Simulation summary

Formula & Symmetry & Functional & Result \\
\hline
K2OsI2Cl4 & C2/m & HSE06 hybrid DFT & calculated energy gap 1.31 eV \\
orthorhombic Sr$_2$CmO$_4$ & No. 55 & r2SCAN meta-GGA & Cm–O nearest-neighbor distance 2.11 Å; distance between the nearest strontium and oxygen atoms 2.46 Å \\